First-principles data

compound & space group & theory & result \\
\hline
WCu intermetallic & P$\bar{1}$, triclinic & PET-MAD, harmonic, on a structure that the potential relaxed and DFT didn't & frequency of the softest zone-centre optic mode with a machine-learning interatomic potential (negative when imaginary) 7 cm⁻¹; highest Γ-point phonon frequency without LO-TO splitting (machine-learning potential) 289 cm⁻¹; lowest phonon frequency at cell-doubling wavevectors from a machine-learning potential (negative if imaginary) 3 cm⁻¹; MLIP minimum phonon frequency ω$_{min}$ (negative if imaginary, otherwise 0) 0 cm⁻¹; phonon ω$_{max}$ (MLIP) 289 cm⁻¹; first moment of the normalised phonon DOS from a machine-learned potential 155 cm⁻¹ \\
Fe$_{2}$PdSn intermetallic & P3m1, trigonal & PET-OMat, harmonic, on a structure that the potential relaxed and DFT didn't & frequency of the softest zone-centre optic mode with a machine-learning interatomic potential (negative when imaginary) 18 cm⁻¹; highest Γ-point phonon frequency without LO-TO splitting (machine-learning potential) 289 cm⁻¹; lowest phonon frequency at cell-doubling wavevectors from a machine-learning potential (negative if imaginary) -20 cm⁻¹; MLIP minimum phonon frequency ω$_{min}$ (negative if imaginary, otherwise 0) -20 cm⁻¹; phonon ω$_{max}$ (MLIP) 296 cm⁻¹ \\
Ge2S3F2 & C2221 & PET-MAD, harmonic, on a structure that the potential relaxed and DFT didn't & frequency of the softest zone-centre optic mode with a machine-learning interatomic potential (negative when imaginary) 13 cm⁻¹; highest Γ-point phonon frequency without LO-TO splitting (machine-learning potential) 847 cm⁻¹; lowest phonon frequency at cell-doubling wavevectors from a machine-learning potential (negative if imaginary) 6 cm⁻¹; MLIP minimum phonon frequency ω$_{min}$ (negative if imaginary, otherwise 0) 0 cm⁻¹; phonon ω$_{max}$ (MLIP) 847 cm⁻¹; first moment of the normalised phonon DOS from a machine-learned potential 261 cm⁻¹ \\
magnesium mercury oxide MgHg$_{3}$O$_{4}$ & C2, monoclinic & PET-MAD, harmonic, on a structure that the potential relaxed and DFT didn't & frequency of the softest zone-centre optic mode with a machine-learning interatomic potential (negative when imaginary) 8 cm⁻¹; highest Γ-point phonon frequency without LO-TO splitting (machine-learning potential) 711 cm⁻¹; lowest phonon frequency at cell-doubling wavevectors from a machine-learning potential (negative if imaginary) 4 cm⁻¹; MLIP minimum phonon frequency ω$_{min}$ (negative if imaginary, otherwise 0) 0 cm⁻¹; phonon ω$_{max}$ (MLIP) 743 cm⁻¹; first moment of the normalised phonon DOS from a machine-learned potential 273 cm⁻¹ \\